Simulation summary

| Crystal | Space group | System | Functional | Remark | Result |
|---|---|---|---|---|---|
| YbNi2As2 | I4/mmm | +1% (100) biaxial strain | DFT-PBEsol | doubtful: the average over energy may be far from the value at the Fermi level itself, and can even change the other way | DOS near EF (about ±0.2 eV) 0.972 states/eV per atom |
| Ga5N2Sb3 | R3m | - | PET-OMat-S (machine-learned potential) | - | elastic stiffness constant C11 26.09 GPa; elastic stiffness constant C12 66.60 GPa; elastic stiffness constant C13 47.68 GPa; elastic stiffness constant C33 111.6 GPa; elastic stiffness constant C44 22.40 GPa |